Q: What does DFT (PBEsol) give for tetragonal SrInP (No. 129)?
A: The elastic constant C33 is 92.84 GPa, the elastic constant C44 is 17.74 GPa, the Poisson's ratio (Hill average) is 0.238, the longitudinal speed of sound in a polycrystal is 3.977 km/s, the transverse speed of sound in a polycrystal is 2.331 km/s and the elastic Debye temperature is 253.8 K.

Q: What does r2SCAN meta-GGA give for a neutral As vacancy in Y5Ni2As (Fmmm) (32-atom cell)?
A: The mean outward shift of the defect site's first shell of neighbours is 0.055 Å and the largest shift of a host atom is 0.127 Å.

Q: What does HSEsol give for tetragonal Rh3Si (No. 140)?
A: The calculated band gap is 0.00 eV.

Task: estimate the r2SCAN meta-GGA result for Sr2FeMoO6 (I4/m).
Answer: lattice constant a 5.558 Å and lattice constant c 7.932 Å
In the lab, it shows a = 5.57, c = 7.898 Å (tetragonal double perovskite, polycrystal, XRD Rietveld refinement).

Task: estimate the r2SCAN meta-GGA result for a neutral missing F atom in trigonal ordered In0.5Ga0.5F3 (No. 163) (simulation box of 48 atoms).
Answer: calculated widest gap near the Fermi level 4.509 eV and calculated gap between filled and empty levels 0.000 eV

Task: estimate the AM05 result for the tetragonal Sc2RuIn(1 1 0) surface (No. 123) (t_film = 4.6 Å) (remark: doubtful: it includes the strain energy of another functional's geometry).
Answer: surface energy 1.54 J/m²

Q: What does vdW-DF3-opt1 give for tetragonal LiZn2GaSe4 (No. 121)?
A: The calculated widest gap near the Fermi level is 1.522 eV and the calculated gap between filled and empty levels is 1.522 eV.

Q: What does r2SCAN meta-GGA give for tetragonal BaZn2AlGe (No. 107)?
A: The volume is 22.0 Å³ per atom.

Q: What does HSE06 hybrid DFT give for Sb substituting for Sn in K2SnHfSe4 (P2/m) (1 in 4) (remark: doubtful: it includes the strain energy of another functional's geometry)?
A: The substitution energy is 1.19 eV.

Q: What does MACE-MPA-0 (machine-learned potential) give for Fe substituting for Mn in Mn4Ir7Ge6 (Im-3m) (1 in 8) (remark: not the ground state)?
A: The substitution energy is 0.84 eV.

Task: estimate the HSE06 hybrid DFT result for monoclinic MgZn2Cd2HgTe6 (No. 8).
Answer: volume 32.9 Å³ per atom

Task: estimate the PET-MAD-S 1.6 (machine-learned potential) result for Ti2ZnN MAX phase.
Answer: volume 12.8 Å³ per atom